TiPt2S2Se4 (P3m1), on the lattice of HfPt2S2Se4
functional: HSEsol
calculated smallest direct gap: 0.502 eV

PbCd₂ZnSe₄ (#1)
functional: r2SCAN
calculated smallest direct gap: 1.818 eV

perovskite BaSnO₃
functional: PBEsol
calculated smallest direct gap: 1.310 eV
lab value: smallest direct gap 3.5 eV (cubic perovskite, approximate)

RbPbCl₃ (#167)
functional: HSE06
calculated smallest direct gap: 3.349 eV